Simulation summary

| crystal | symmetry | case | functional | DOS near EF (about ±0.2 eV) [states/eV per atom] |
|---|---|---|---|---|
| tetragonal Rh4InSn6 | #121 | (100) surface, 10.3 Å slab | HISS | 0.279 |